First-principles data

1. cubic PtIn2 (space group Fm-3m), Si at the Pt position, doped with 12.5% silicon: vdW-DF3-opt1 DOS near E_F (about ±0.4 eV) 0.378 states/eV per atom
2. hexagonal Nb3CN2 (space group P-6m2): GGA-PBEsol DOS near E_F (about ±0.4 eV) 0.395 states/eV per atom
3. triclinic RhMnSe4 (space group P-1): LDA DOS near E_F (about ±0.4 eV) 0.538 states/eV per atom, DOS spin polarization near E_F -3.14 %, largest local magnetic moment (spin contribution) 2.967 Bohr magnetons
4. TiCuAl (space group Amm2): GAM DOS near E_F (about ±0.4 eV) 0.951 states/eV per atom, DOS spin polarization near E_F -1.62 %, largest local magnetic moment (spin contribution) 0.681 Bohr magnetons
5. tetragonal Ta3Ni2 (space group I4/mmm), neutral Ta monovacancy (13-fold site), 25 atoms per supercell: MS1 DOS near E_F (about ±0.4 eV) 0.854 states/eV per atom
6. tetragonal HfRuGa5 (space group P4/mmm), W at the Hf position, 1 out of 4: LDA DOS near E_F (about ±0.4 eV) 0.384 states/eV per atom
7. MgTi3C (space group Pm-3m), Ag substituting for Mg, 1 in 7: HSE DOS near E_F (about ±0.4 eV) 0.408 states/eV per atom
8. orthorhombic Ti2TaRuAl4 (space group Pmm2), neutral Al monovacancy (site 1 of 4), 32 atoms per supercell: r2SCAN+SOC DOS near E_F (about ±0.4 eV) 0.646 states/eV per atom
9. cubic Mg2Sc6C (space group Fm-3m): HSE DOS near E_F (about ±0.4 eV) 0.666 states/eV per atom
10. Mg2Co3Ga (space group R-3m): HSE DOS near E_F (about ±0.4 eV) 0.303 states/eV per atom, DOS spin polarization near E_F -8.43 %, largest local magnetic moment (spin contribution) 1.960 Bohr magnetons
11. tetragonal Cu2InMnSe4 (space group I-42m), Ga at the In position, 1 out of 4: GGA-PBEsol DOS near E_F (about ±0.4 eV) 0.332 states/eV per atom, DOS spin polarization near E_F 73.21 %, net spin magnetic moment per cell 16 Bohr magnetons, largest local magnetic moment (spin contribution) 3.803 Bohr magnetons
12. CrPt12Pd3 (space group P4/mmm): HSE DOS near E_F (about ±0.4 eV) 0.744 states/eV per atom, DOS spin polarization near E_F -38.41 %, largest local magnetic moment (spin contribution) 3.330 Bohr magnetons
13. TiTaC2 (space group R-3m), Mo substituting for Ti (site 2 of 3), 25% Mo: r2SCAN+SOC DOS near E_F (about ±0.4 eV) 0.313 states/eV per atom
14. rhombohedral InCr3VTe8 (space group R3m): vdW-DF2 DOS near E_F (about ±0.4 eV) 0.364 states/eV per atom, DOS spin polarization near E_F 72.42 %, largest local magnetic moment (spin contribution) 2.897 Bohr magnetons
15. trigonal Ta3Cr8Ga (space group P3m1), Mo at the Cr position (site 2 of 4), 1 out of 24: GGA-PBEsol DOS near E_F (about ±0.4 eV) 0.823 states/eV per atom
16. A15 Ta3Au, Cu at the Ta position, 1 out of 24: r²SCAN DOS near E_F (about ±0.4 eV) 0.921 states/eV per atom
17. tetragonal SrLaRh2N2 (space group P-4m2), neutral N self-interstitial, 24 atoms per supercell: r²SCAN DOS near E_F (about ±0.4 eV) 0.439 states/eV per atom
18. tetragonal Nb3Si2 (space group P4/mbm), Ir at the Nb position (6-fold site), doped with 16.7% iridium: HSE12s (remark: doubtful: the average over energy may be far from the value at the Fermi level itself, and can even change the other way) DOS near E_F (about ±0.4 eV) 0.467 states/eV per atom
19. tetragonal Hf3Te2 (space group I4/mmm), Al at the Hf position (10-fold site), doped with 6.67% aluminum: r2SCAN+D3(BJ) DOS near E_F (about ±0.4 eV) 0.501 states/eV per atom
20. BaCu2Al3 (space group P6/mmm), neutral Cu vacancy, 36-atom cell: r2SCAN+rVV10 DOS near E_F (about ±0.4 eV) 0.369 states/eV per atom
21. orthorhombic LaPt2Ge (space group Pnma): GGA-PBEsol DOS near E_F (about ±0.4 eV) 0.379 states/eV per atom
22. orthorhombic Ca3MnN4 (space group Pmn21): r2SCAN+rVV10 DOS near E_F (about ±0.4 eV) 0.270 states/eV per atom, DOS spin polarization near E_F 99.78 %, largest local magnetic moment (spin contribution) 0.915 Bohr magnetons
23. rhombohedral AlSnS2 (space group R-3m), neutral Al monovacancy, 28 atoms per supercell: HSE (remark: doubtful: the average over energy may be far from the value at the Fermi level itself, and can even change the other way) DOS near E_F (about ±0.4 eV) 0.050 states/eV per atom
24. orthorhombic Mn5Co3 (space group Cmmm), neutral Co monovacancy (next to 4 Co and 8 Mn), 32 atoms per supercell: GGA-PBEsol (remark: doubtful: the run may have ended in a false, metastable or unconverged electronic or spin state) DOS near E_F (about ±0.4 eV) 1.291 states/eV per atom, DOS spin polarization near E_F 18.60 %, net spin magnetic moment per cell 10.17 Bohr magnetons, largest local magnetic moment (spin contribution) 1.689 Bohr magnetons